Simulation summary

Compound, Case, Method, Remark, Surface distortion energy [eV], Energy cost of distorting the adsorbate from its free geometry to its adsorbed geometry [eV], Adsorbate-surface interaction energy E_int at the adsorbed geometry [eV], non-local van der Waals contribution to the adsorption energy [eV]
"CoCp2 adsorbed on dried amorphous SiO2, with strained, exposed Si and 1.4 free OH per nm²", "coverage 0.69 per nm², intact", r2SCAN+rVV10, "one small patch, and a learned potential made the glass; the surface is metastable, as it has a lower form", 1.25, 0.44, -2.67, -0.41